Compound  System  Theory  Remark  Result
α-cristobalite SiO2(101) with 4.9 single silanols per nm²  reaction O-GaEt2* + N2O → O-GaEt(OEt)* + N2 (oxidant's insertion; following O-H* + GaEt3 → O-GaEt2* + C2H6; the grafted Ga is bonded to one O and one OH of the surface), 1.63 nm² cell  r²SCAN+rVV10  not checked against measurements  forward barrier from the adsorbed state 1.85 eV; ΔETS (vs. separated reactants) 1.59 eV; ΔE‡_rev (adsorbed products → TS) 4.88 eV; overall kinetic barrier (largest E_later − E_earlier over all pairs of states, counting desorption) 1.85 eV
clean Ge(111)-2x2, adatom model  reaction P(SiH3)3(g) → P(SiH3)2* + SiH3* (dissociative adsorption; P(SiH3)2 goes to the Ge adatom and SiH3 to the Ge rest atom) at an adatom and the nearest rest atom (bare Ge and bare Ge), slab model with a 1.66 nm² lateral cell  RPBE//r²SCAN+rVV10  r2SCAN+rVV10 missed its lab check on barriers  Ea (relative to the adsorbed state) -0.12 eV; energy of the transition state above the separated reactants 0.45 eV; barrier for the reverse reaction 0.90 eV; effective energy barrier (largest climb from any state to any later state on the path) 0.58 eV
otherwise clean Si(001)-(2×1) with rebonded SB step edges  reaction BH2* → BH* + H* (decomposition of an adsorbed fragment; the group's H moves to a surface Si atom that is three or more bonds from its site, and its B atom bonds to a surface Si atom that is two bonds from its site) at two neighbouring rebonded atoms at a step's foot (Si-BH2 and Si-H), slab model with a 4.73 nm² lateral cell  HSE06-D3(BJ)//r²SCAN+rVV10  r2SCAN+rVV10 missed its lab check on barriers; a bare dimer is flat rather than buckled in some state; a spin crossing wasn't calculated; its electronic state is in doubt; the steps were kept buckled, though a level form with spins is lower in some methods; the surface rearranged as it relaxed  reaction barrier 2.02 eV; barrier for the reverse reaction 2.69 eV